Calculated properties

ordered In0.875Al0.125N [P-42m]; PET-OMat-S (machine-learned potential); volume per atom: 15.3 Å³/atom
Li2PbWO6 [P4/m]; MACE-MPA-0 (machine-learned potential); volume per atom: 12.6 Å³/atom